{"compound": "Ti2Cu4Ni2B", "space_group": "I4/mmm", "method": "SevenNet-l3i5 (machine-learned potential)", "lowest optical phonon at the zone centre (negative if imaginary) [cm⁻¹]": -121.3}